1. β-Si3N4, Zr replacing Si (Zr_Si), Q = -1, S = 1/2, point group ~Cs: DD-PBE0 on HSE06 geometries total spin population on the N atoms 0.27 electrons, total spin population on the Si atoms 0.24 electrons, total spin population on the Zr atoms 0.49 electrons
2. sinoite (Si2N2O), P replacing Si (P_Si), 0 charge state, S = 1/2, symmetry close to C1: r2SCAN on HSE06 geometries (remark: this charge is never the stable one) total spin population on the N atoms 0.29 electrons, total spin population on the O atoms 0.19 electrons, total spin population on the P atoms 0.46 electrons, total spin population on the Si atoms 0.05 electrons
3. c-Si, interstitial O atom complexed with an interstitial N atom (O_i–N_i), Q = 0, S = 1/2, point group ~Cs: PBEsol on HSE06 geometries (remark: this charge is never the stable one) total spin population on the N atoms 0.01 electrons, total spin population on the O atoms 0.01 electrons, total spin population on the Si atoms 0.97 electrons
4. monoclinic ZrO2 (P21/c), N on O's site next to a vacancy of O, charge 0, spin 1/2, on the O site with 4 Zr at a mean 2.21 Å and the O site with 3 Zr at a mean 2.09 Å, about C1 symmetry: DD-PBE0 on HSE06 geometries total spin population on the N atoms 0.05 electrons, total spin population on the O atoms 0.26 electrons, total spin population on the Zr atoms 0.69 electrons
5. wurtzite ZnO (No. 186), N replacing O (N_O), Q = +2, S = 1/2, point group ~Cs: PBEsol on HSE06 geometries (remark: this charge is never the stable one) total spin population on the N atoms 0.45 electrons, total spin population on the O atoms 0.43 electrons, total spin population on the Zn atoms 0.12 electrons